Calculated properties

* Na3NbO8 (I-42m): PBE unit-cell parameter a 6.215 angstrom, c 8.109 angstrom, mass density 3.074 g/cc, average nearest-neighbor distance 1.764 angstrom, min. Na–1NN distance 2.358 angstrom, distance from sodium to the furthest atom in its first coordination sphere 2.403 angstrom
* orthorhombic Fe<sub>3</sub>Mn (Pmm2), (010)-plane biaxial strain: -1.6%: r2SCAN electronic DOS in a window of about ±0.2 eV centered on the Fermi energy 1.075 states/eV per atom, average Fermi velocity 3.192 10⁵ m/s, energy relative to the unstrained structure 12.03 meV/atom, mean in-plane stress σ<sub>∥</sub> (positive = tensile) -12.22 GPa
* trigonal ordered In<sub>0.5</sub>Ga<sub>0.5</sub>Se<sub>0.75</sub>Te<sub>0.25</sub> (P3m1): PET-OMAD-S+D3(BJ) (machine-learned potential) volume 26.4 A^3/atom
* Hf9W4S (P63/mmc), +2% biaxial strain in the (0001) plane, other dimensions held: PBEsol (remark: doubtful) energy relative to the unstrained structure 14.52 meV/atom
* rhombohedral NbHfCSi (R3m): PET-OMat-S (machine-learned potential) volume 15.0 A^3/atom
* cubic AlAgAuLi (F-43m): PET-OMat-S (machine-learned potential) lowest zone-center optical phonon frequency (negative if imaginary) 113.7 1/cm
* trigonal ordered In<sub>0.25</sub>Ga<sub>0.75</sub>Se<sub>0.5</sub>S<sub>0.5</sub> (P3m1), P = 2 GPa: PBE+D3(BJ) directionally averaged hole effective mass (harmonic mean) 0.267 m_e
* trigonal ordered ZnS<sub>0.5</sub>Se<sub>0.5</sub> (P3m1), ordered P3m1 structure with 12% unlike-atom pairs: PBE+D4 (remark: doubtful: it includes the strain energy of another functional's geometry) energy per atom referenced to the P63mc atomic arrangement -0.128 meV/atom
* Cd6Se5Te (Cm): r2SCAN m<sub>e</sub>* 0.09 m_e
* HfVH3 (Cmcm): MACE-MPA-0 (machine-learned potential) lowest zone-center optical phonon frequency (negative if imaginary) 56.45 1/cm
* Ga5AlN5P (P3m1), +4.5% biaxial strain in the (0001) plane, other dimensions held: PBE average nearest-neighbor distance 2.033 angstrom, min. N–1NN distance 1.994 angstrom, distance from nitrogen to the furthest atom in its first coordination sphere 2.080 angstrom
* orthorhombic ordered Ge<sub>0.5</sub>Si<sub>0.5</sub>ZrO<sub>4</sub> (Cmm2): PBE+U volume 10.9 A^3/atom
* orthorhombic TiWGe<sub>2</sub> (Pmm2): r2SCAN+rVV10 electronic DOS in a window of about ±0.2 eV centered on the Fermi energy 0.386 states/eV per atom, average Fermi velocity 6.212 10⁵ m/s
* bcc elemental tantalum: PBE electronic DOS in a window of about ±0.2 eV centered on the Fermi energy 1.353 states/eV per atom, average Fermi velocity 5.859 10⁵ m/s
* SnAsBr (P3m1): r2SCAN+D3(BJ) (remark: doubtful) directionally averaged hole effective mass (harmonic mean) 0.267 m_e
* SnSi3O8 (C2), at 3 GPa: PBEsol unit-cell parameter a 6.778 angstrom, cell parameter along the b axis 6.718 angstrom, c 6.889 angstrom, mass density 3.504 g/cc, average nearest-neighbor distance 1.653 angstrom, min. Si–1NN distance 1.618 angstrom